Task: estimate the r²SCAN molecular dynamics result for one impact of a neutral 35 eV Ar atom on Mo(110) + 0.5 ML O (3-fold hollow, 2×1) (normally incident, offset 0.1 Å from the centre of the widest interatomic gap at the top, straight-line path 1.57 Å from one Mo 0.1 Å below the top and 1.60 Å from a second Mo 0.1 Å below the top, Ts = 0 K, depth positive into the host from its highest atom, negative above) (remark: one trajectory, not a mean).
Answer: distance from the projectile to its nearest atom (at 1 fs) 3.78 Å, distance from the projectile to its nearest atom (at 6 fs) 3.35 Å, distance from the projectile to its nearest atom (at 11 fs) 2.99 Å, distance from the projectile to its nearest atom (at 16 fs) 2.52 Å, distance from the projectile to its nearest atom (at 21.1 fs) 2.07 Å and distance from the projectile to its nearest atom (at 27.8 fs) 1.76 Å

Task: estimate the PBEsol result for Re randomly substituted for Cu in CuAl2 [I4/mcm] (Cu-site fraction 9%, overall site fraction 2.9/100).
Answer: density of states at the Fermi level 0.35 states/(eV atom)

Q: What does HISS give for a complex of Mg substituting for Zn and a Zn vacancy (MgZn–VZn) in InGaZnO4 [P2/m] (ordered cations, spin moment of 1 μB in the -1 charge state and 0 μB in the -2 charge state) (remark: one charge is never the lowest (negative U))?
A: The mass-weighted displacement ΔQ between the charge states (-1/-2) is 4.05 amu^½ Å and the largest displacement of an atom between the charge states (-1/-2) is 0.28 Å.

Task: estimate the r2SCAN result for Ge on La's site next to Si on La's site in hexagonal La2O3 [P-3m1] (charge 0, C1 but nearly Cs symmetry, local vibrational mode: the 3rd highest of 4 found about its light atoms, mainly a stretch of O-Si).
Answer: share of the mode's kinetic energy (on an O 1.66 Å from the defect's Si) 0.59, share of the mode's kinetic energy (on the defect's Si) 0.26, share of the mode's kinetic energy (on an O 1.64 Å from the defect's Si) 0.12 and angle of the motion from the c axis (for the defect's Si) 27 degrees

Q: What does r²SCAN ΔSCF on r²SCAN+rVV10 geometries give for an O atom (in ClMoO2; bonded to Mo, and to Si of the surface; one of 2 alike) of reacted MoO2Cl2 (split into ClMoO2 (on Si) and Cl (on Si)) on bare 2×2 adatom–rest-atom reconstructed (111) face of Si (areal coverage of 0.65 per square nanometer) (remark: its lab check passed, but had no case like this; the real surface's full reconstruction is left out; other products may be lower; less sure, as electrons probably drifted into a level that the hole pulls down)?
A: The core-level O 1s binding energy (from the vacuum level of the adsorbate-free surface, calibrated to one measured line) is 535.63 eV.

Task: estimate the r²SCAN+rVV10 on rescaled r²SCAN geometries result for the F–vacancy complex in V [Im-3m] (relative to the vacancy-free host, F adjacent to 5 V, HF as F source and H2 as by-product) (remark: not checked against measurements; run without spin, though r2SCAN would give the crystal moments).
Answer: solution energy (without zero-point energy) 1.61 eV and solution energy (with zero-point energy from r2SCAN) 1.56 eV

Task: estimate the r²SCAN on HSE06 geometries result for a complex of La substituting for Hf and Sc substituting for Hf (LaHf–ScHf) in monoclinic HfO2 (charge -1, spin 1/2, about C1 symmetry, nucleus: Sc with 7 O at 2.03 to 2.63 Å, part of the defect, 2.04 Å from the atom with the most spin) (remark: transition-metal guests' couplings missed their lab check; this charge is never the stable one).
Answer: isotropic ⁴⁵Sc hyperfine coupling a -12.2 MHz and axial ⁴⁵Sc hyperfine coupling b (A∥ = a + 2b) 0.85 MHz

Task: estimate the r²SCAN ΔSCF on r²SCAN+rVV10 geometries result for an N atom (in C6H18N3Ti; bonded to 2 C and Ti, and to In of the surface) of the adsorbed product of the step Ti(NMe2)4 → Ti(NMe2)3* + NMe2* on bare InP(110) (coverage 0.68 per nm²) (remark: not checked against measurements; the product may have lower forms).
Answer: core-level N 1s binding-energy shift (relative to N bonded to 2 C and Ti in gaseous Ti(NMe2)4) 0.62 eV, initial-state part of the N 1s shift (relative to N bonded to 2 C and Ti in gaseous Ti(NMe2)4) 2.27 eV and final-state (screening) part of the N 1s shift (relative to N bonded to 2 C and Ti in gaseous Ti(NMe2)4) -1.65 eV

Task: estimate the all-electron r²SCAN ΔSCF on r²SCAN+rVV10 geometries result for a C atom (bonded to 2 H and 2 C; C-C 1.50 to 1.52 Å) of gaseous butanal (isolated gas-phase molecule).
Answer: core-level C 1s binding-energy shift (relative to C bonded to 4 H in gaseous CH4) 0.29 eV

Task: estimate the r²SCAN+rVV10 result for a free-standing (101) film of 8 cation layers cut from polar orthorhombic (Pca21) ZrO2 (polar axis c, in-plane lattice relaxed, with areas as cut, bare, faces named by its polarization as cut) (remark: not checked against measurements; the film left that phase as it relaxed, and what it became depends on the search).
Answer: spacing between cation layers 1 and 2 (counted from the polarization's positive face) 1.312 Å, spacing between cation layers 2 and 3 (counted from the polarization's positive face) 2.218 Å, spacing between cation layers 3 and 4 (counted from the polarization's positive face) 1.504 Å, spacing between cation layers 4 and 5 (counted from the polarization's positive face) 2.122 Å and spacing between cation layers 5 and 6 (counted from the polarization's positive face) 1.504 Å

Q: What does LDA give for layered hexagonal phase of AlN containing magnesium at 16.7% and zirconium at 16.7% of the cation sites, constrained to stay flat (epitaxially strained to the (0001) plane of the wurtzite phase at 0% biaxial strain, single Al32Mg8Zr8N48 SQS) (remark: not checked against measurements)?
A: The energy relative to the wurtzite film is 217.7 meV per formula unit.

Task: estimate the RPBE ΔSCF on r²SCAN+rVV10 geometries result for a surface Ti atom (bonded to 7 Si, and to Br of the adsorbate; level with the adsorbate-free surface's top heavy atom) beside adsorbed atomic Br on clean (001)-oriented C54 TiSi2 surface (areal coverage of 0.64 per square nanometer) (remark: its lab check passed, but had no case like this; the thin slab distorts; the surface is metastable, as it has a lower form; includes a rearrangement of the slab; a bond of the surface opens).
Answer: core-level Ti 2p3/2 binding-energy shift (relative to the substrate's own line) 0.60 eV